Simulation summary

crystal & case & theory & intrinsic resistivity at 300 K [μΩ-cm] & expt. \\
\hline
Ti$_{2}$AlN MAX phase & -3% biaxial strain in the (0001) plane & PBEsol & 16.4 & unstrained Ti2AlN (MAX phase, P63/mmc): resistivity 35.002 μΩ cm (polycrystal, conductivity of a pellet) \\